Compound	Symmetry	Case	Method	Remark	Result
Pmc21 MgZnO₂ doped with 2.6×10^21 cm^-3 Ga on Zn sites (12.5% substitution)	-	ordered alloy supercell, periodic charge-neutral doping, pristine r2SCAN lattice constants, SOC not included	LAK on r2SCAN geometries	not checked against measurements	free electrons per dopant 1
wurtzite gallium nitride	-	v_N–Mn_Ga center, charge +1, spin 2, about Cs symmetry, nucleus: Ga with 4 N at 1.94 to 1.98 Å, 3.19 Å from the atom with the most spin, mean of 2 alike	DD-PBE0 on HSE06 geometries	-	⁶⁹Ga quadrupolar coupling constant CQ 9.45 MHz; spin density integrated over the atom's Voronoi cell 0.010 electrons
NO adsorbed on Mo(110) precovered with 2.7 CH2CHCH2 per nm²	-	1.12 nm² cell	r2SCAN+rVV10//rev-vdW-DF2	the same calculation in rev-vdW-DF2 missed its lab check on clean surfaces	adsorbate binding energy (negative = attractive) -3.97 eV; shift in adsorption energy vs. the clean surface (positive if weaker) -0.01 eV
a free-standing (101) film of 12 cation layers cut from polar orthorhombic (Pca21) HfO2	-	polar axis c, with 1 × (F⁻ added on the positive face and O replaced by F on the negative face) per 36 Å² cell	r2SCAN+rVV10	not checked against measurements; the bare film is only metastable	per-pair energy of placing charges on the bare film's surfaces by reaction with HF and elimination of H₂O (negative means energetically favourable) -5.193 eV; IP − IP_bare (each from the bulk valence band edge and averaged over both faces) 0.54 eV
hafnium disulfide (HfS₂)	#164	1T, uniaxial stress, tensile along [0001], other stress components fully relaxed	rev-vdW-DF2	-	σ_true at 1% tensile strain 0.35 GPa; σ_true at 2.5% tensile strain 0.76 GPa; σ_true at 5% tensile strain 1.22 GPa; σ_true at 7.5% tensile strain 1.46 GPa; σ_true at 8.8% tensile strain 1.55 GPa; σ_true at 10% tensile strain 1.57 GPa
ZB AlN containing 16.7% lithium and 16.7% phosphorus (cation basis)	-	0 GPa, Al₃₂Li₈P₈N₄₈ quasirandom supercell, single configuration	HSE06 on r2SCAN+rVV10 geometries	not checked against measurements	energy relative to the wurtzite-type (B4) structure -45.0 meV per formula unit
Pd segregant at the Σ11 (332)[11̄0] STGB in fcc Cu	-	solute on the Cu site 3.3 Å away from the interface plane, boundary area of 1.20 nm² per solute atom	r2SCAN meta-GGA	this method missed its lab check	segregation energy ΔE_seg from a bulk Cu substitutional site (negative if bound) -0.03 eV
ZnH(C₂H₅) + H₂ → ZnH₂ + C₂H₆ (gas-phase protonolysis)	-	-	transition-state theory with Eckart tunneling on r2SCAN-D4//ωB97X-D3(BJ)	the same calculation in ωB97M-V missed its lab check on rates	base-10 logarithm of the limiting high-pressure rate constant k∞ in cm³ molecule⁻¹ s⁻¹ at 100 °C -31.2; base-10 logarithm of the limiting high-pressure rate constant k∞ in cm³ molecule⁻¹ s⁻¹ at 200 °C -27.3; base-10 logarithm of the limiting high-pressure rate constant k∞ in cm³ molecule⁻¹ s⁻¹ at 300 °C -24.6; base-10 logarithm of the limiting high-pressure rate constant k∞ in cm³ molecule⁻¹ s⁻¹ at 400 °C -22.6
a (001) superlattice of perovskite SrTiO3 and CaTiO3	-	3 and 1 cation planes in turn, stress-free, space group Pmc21, pseudocubic axes a ≤ b	GGA-PBEsol	not checked against measurements	a-axis length 3.880 Å; lattice parameter b 3.880 Å; length of lattice vector c 3.860 Å; volume per f.u. 58.11 Å3; mean octahedron–anion–octahedron bond angle 165.1 deg; maximum angular distortion of the unit cell from 90° 0.1 deg
θ-Al2O3	C2/m	Hf on Al's site next to Hf on Al's site, charge +1, spin 1/2, on the Al site with 6 O at a mean 1.93 Å and the Al site with 6 O at a mean 1.93 Å, about Cs symmetry, nucleus: Al with 4 O at 1.74 to 1.78 Å, 3.25 Å from the atom with the most spin, mean of 2 alike	DD-PBE0 on HSE06 geometries	the isotropic part lacks core polarization	²⁷Al isotropic hyperfine coupling constant 8.77 MHz; axial part b of the aluminum-27 hyperfine interaction (A∥ = A_iso + 2b) 0.49 MHz
the gas-phase protolysis Ru(CH2CHCH2)2(cod) + HCl → Ru(CH2CHCH2)(cod)Cl + CH3CHCH2	-	cod: 1,5-cyclooctadiene	ωB97X-D3(BJ)	-	Ru–C bond distance (reacting bond, first reactant) 2.17 Å; Mayer bond order of the first reactant's reacting ruthenium–carbon bond 1.85; Hirshfeld charge of Ru in the first reactant 0.40 e; length of the reacting H–Cl bond in the second reactant 1.28 Å; Mayer bond order (MBO) of the reactive H–Cl bond in the second reactant 0.99
diamond cubic Si	Fd-3m	Se on Si's site next to interstitial Ni, charge 0, atom: Ni with 6 Si at 2.26 to 2.43 Å, part of the defect	r2SCAN ΔSCF	such values missed their lab check, which had only other elements; one k-point can split like atoms by about 0.3 eV	Ni 2p core-level shift with respect to the nickel interstitial in the 0 charge state 0.00 eV; initial-state component of the Ni 2p XPS chemical shift, referenced to the nickel interstitial in the 0 charge state 0.14 eV; final-state component of the Ni 2p CLS (vs. Ni_i with q = 0) -0.14 eV
beta-gallium oxide	-	Li_Ga–Al_Ga center, charge -1, spin 1/2, on the Ga site with 4 O at a mean 1.84 Å and the Ga site with 6 O at a mean 2.00 Å, about C1 symmetry, nucleus: Ga with 6 O at 1.84 to 2.15 Å, 4.28 Å from the atom with the most spin	HSE06 hybrid DFT	-	⁶⁹Ga quadrupolar coupling constant CQ -27.8 MHz; asymmetry of the EFG tensor 0.66; spin density integrated over the atom's Voronoi cell 0.000 electrons
reaction Cu(hfac)(vtms)* → Cu(CF3C(O)CC(CF3)O)(vtms)* + H* on Al-terminated θ-CuAl2(001) precovered with 1.6 hfac per nm²	-	1.83 nm² cell, hfac: hexafluoroacetylacetonate, vtms: vinyltrimethylsilane, SiC5H12	rev-vdW-DF2	the surface itself rearranges; the layer rearranges into a higher form than its reference, and a lower one may exist	TS C···H distance (bond cleavage) 1.72 Å; imaginary frequency of the transition state (magnitude, rigid slab) 970 cm^-1; total net Bader charge of the adsorbed species in the TS geometry -3.27 e; zero-point energy contribution to the forward activation barrier -0.21 eV
amorphous In-Ga-Zn oxide (In:Ga:Zn = 2:1:3)	-	In atom (bonded to 5 O; 3.93 Å from the defect) at an O vacancy (charge 0; the missing O was bonded to 3 In and 1 Zn; nearest metals Zn at 1.9 Å, In at 1.9 Å, In at 2.1 Å, In at 2.3 Å and Ga at 3.3 Å)	r2SCAN meta-GGA	such values missed their lab check, which had only other elements; a learned potential made the glass	indium-115 quadrupolar coupling C_Q 246 MHz; asymmetry ηQ of the quadrupole coupling tensor 0.68
clean Pd(111) surface	-	O atom (bonded to Mo) of intact adsorbed MoO2Cl2, surface coverage 0.95 nm⁻²	r2SCAN+rVV10	at best metastable, as a reacted form is lower	internuclear distance of the oxygen-molybdenum bond 1.69 Å; Δz above the uppermost heavy atom of the adsorbate-free surface 3.9 Å
Si(OEt)4 adsorbed on a free monolayer of WS2	-	molecular adsorption, coverage 0.72 nm⁻²	r2SCAN+rVV10	-	E_def,surf 0.00 eV; energy cost of distorting the adsorbate from its free geometry to its adsorbed geometry 0.03 eV; interaction energy (E_int) of the distorted fragments, adsorbate and surface -0.74 eV; E_ads,nl (nonlocal dispersion part of the adsorption energy) -0.57 eV
zinc oxide (ZnO)	#186	cadmium on the zinc sublattice at a threading screw dislocation with b = [0001], screw dislocation, b = [0001], line parallel to b, lowest-energy core configuration found, 1 defect per 10.4 Å of dislocation length	HSE06 on r2SCAN geometries	the same calculation in r2SCAN missed its lab check in Si	defect–dislocation binding energy at EF = EV + 0.39 eV, positive for attraction 1.30 eV; defect–dislocation binding energy at EF = EV + 2.42 eV, positive for attraction 1.14 eV
cubic SrTiO3 (Pm-3m) with F on 4.17% of the O sites (2.1×10²¹ cm⁻³)	-	periodic array of neutral dopants, at the undoped r2SCAN lattice, no spin-orbit coupling	HSE06 on r2SCAN geometries	this method missed its lab check; forms that distort the whole host were lower	optical effective mass m*_opt from rigidly filling the undoped host's conduction band with as many electrons 0.729 m₀; unscreened plasmon energy of the undoped host at matched electron density in the rigid-band approximation (RBA) 1.99 eV
diffusion of the interstitial C along the coincidence interface of RuAl(110) with Si-terminated 3C-SiC(111)	-	lattices matched 13:20 by surface cells, in-plane rotation 16.1°, SiC lattice strained to fit by 0.8% and -1.3%	r2SCAN meta-GGA	this method missed its lab check; an idealized interface	E_seg relative to the same defect in bulk RuAl (negative = bound) -0.17 eV
3C-SiC	F-43m	N on C's site next to a vacancy of C, 3C polytype, charge 0, Cs symmetry	r2SCAN meta-GGA	-	average distance between the defect N atom and 3 neighboring Si atoms 1.800 Å; net μ_spin 1 Bohr magnetons
a-GaZnO (Ga:Zn = 5:1)	-	Ga atom (bonded to 4 O; 3.07 Å from the defect) at interstitial H (charge +1; as a hydroxyl; nearest metals Ga at 2.3 Å, Ga at 2.5 Å, Zn at 2.6 Å, Ga at 2.6 Å and Zn at 3.1 Å)	r2SCAN meta-GGA	such values missed their lab check; a learned potential made the glass	quadrupole interaction constant C_Q of the ⁷¹Ga nucleus -20.1 MHz; asymmetry ηQ of the quadrupole coupling tensor 0.23
BPSG with an atomic ratio B:P:Si = 3:2:14 (modeled as Si₂₈B₆P₄O₇₅)	-	reaction P=O + H2 → P(H)-OH of one molecule with one P=O bond, at one 1.46 Å bond picked for a low transition state, with the attacked P bonded to O at 1.46, O at 1.55, O at 1.57 and O at 1.57 Å, and the double bond's O to 1 P, at the transition state	r2SCAN+rVV10	the glass is a bond-switching model; the highest of 2 saddles; a higher saddle may lie on the way	length from the attacked P to the double bond's O 1.59 Å; separation between the P under attack and the incoming molecule's attacking H 1.60 Å; distance between the molecule's attacking and transferred hydrogen atoms 1.96 Å; double-bond-O to transferred-H distance 0.98 Å
bare Pt(111) surface	-	ordered monolayer of the phosphonic acid C11H25O3P (R-PO(OH)2 → RPO3H* + ½ H2, R = undecyl), molecules packed at 4.28 per nm², 2 to a cell	optB88-vdW on rev-vdW-DF2 geometries	not checked against measurements	reaction energy per molecule relative to the uncoated surface and gas-phase molecules (negative = favorable) -2.10 eV
amorphous multicomponent oxide with In, Ga and Zn cations in a mole ratio of 5:1:6	-	Zn atom (bonded to 4 O; 2.20 Å from the defect) at an O vacancy (charge +2; the missing O was bonded to 2 In and 2 Zn; nearest metals Zn at 2.2 Å, In at 2.2 Å, Zn at 2.6 Å, In at 2.6 Å and Ga at 3.3 Å)	r2SCAN meta-GGA	such values missed their lab check; a learned potential made the glass	⁶⁷Zn quadrupolar coupling constant C_Q -25.6 MHz; asymmetry ηQ of the quadrupole coupling tensor 0.05
(Na, Nb) co-substituted perovskite BaTiO₃ (2 Na on Ba sites and 2 Nb on Ti sites per 8 formula units)	-	Cm (No. 8), single SQS cell at zero stress, a ≤ b ≤ c in the pseudocubic setting	PBEsol on r2SCAN+rVV10 geometries	not checked against measurements	average a-axis dynamical effective charge of oxygen -3.12 e; mean oxygen dynamical effective charge along the b axis -3.12 e; mean Born effective charge Z*cc of O -2.84 e
surface reaction Si₃H₈_ad → SiH₃SiHSiH₃_ad + H_ad on Si-terminated Mo₃Si(110) in the presence of 7.4 coadsorbed Br per nm²	-	surface cell area 1.35 nm²	RPBE//rev-vdW-DF2	it may split as it lands; the saddle has no imaginary mode on a rigid slab; the reactant is unbound in this method, so this means little	activation energy from the adsorbed reactant 2.27 eV
tin dioxide (SnO₂)	#136	rutile structure, uniaxial tensile stress along [100]	HSE06 on r2SCAN geometries	past the first instability in r2SCAN; on a coarse k-mesh that may miss the band edges	Eg at the highest stress reached with r2SCAN 2.23 eV
amorphous multicomponent oxide with In, Ga and Zn cations in a mole ratio of 1:1:2	-	O atom (bonded to 2 Ga and 1 Zn at 1.86 to 1.93 Å), sample 8, generated by quenching, no defect introduced	HSE06 on r2SCAN geometries	such values missed their lab check; a learned potential made the glass	oxygen-17 quadrupolar coupling C_Q 5.48 MHz
clean Co(0001) surface	-	surface Co atom (bonded to 9 Co, and to Al of the adsorbate; 0.1 Å above the adsorbate-free surface's top heavy atom; one of 2 alike) beside intact adsorbed AlEt3, surface coverage 1.19 nm⁻²	RPBE ΔSCF on r2SCAN+rVV10 geometries	its lab check passed, but had no case like this; partly dissociated, with a bond stretched by over 18%; its calibration, in a metal, may not carry over; at best metastable, as a reacted form is lower; about the mean of a spin-split line	binding energy of the Co 2p3/2 photoemission line (zero at the Fermi level, calibrated using one measured line) 778.16 eV
OH-terminated α-cristobalite SiO₂(101) with 4.9 OH nm⁻² as single silanols	-	reaction O-Zr(MeCp)2(OMe)* + NH3 → O-Zr(MeCp)2(NH2)* + MeOH (co-reactant's ligand exchange; following O-H* + Zr(MeCp)2Me(OMe) → O-Zr(MeCp)2(OMe)* + CH4; the grafted Zr is bonded to one O of the surface), 1.63 nm² supercell	rev-vdW-DF2//r2SCAN+rVV10	r2SCAN+rVV10 missed its lab check on barriers	intrinsic activation energy (adsorbed state to transition state) 0.64 eV; energy of the activated complex with the isolated reactants taken as zero 0.11 eV; barrier for the reverse step from an intermediate 0.47 eV; largest energy rise from any state to any later state along the reaction coordinate, including product desorption 1.28 eV
aluminum (Al)	#225	interstitial helium atom at the 1/2⟨110⟩ edge dislocation, 1/2⟨110⟩(111) slip system, dislocation line along ⟨112⟩, one defect every 9.8 Å along the dislocation	GGA-PBEsol	-	He nearest-neighbour distance at the dislocation core 2.07 Å; Löwdin charge on He at the dislocation core 0.12 e; distance from the dislocation core center to the most stable site 2.3 Å; excess Voronoi volume of the lowest-energy site, evaluated in the undecorated dislocation core 5.7 %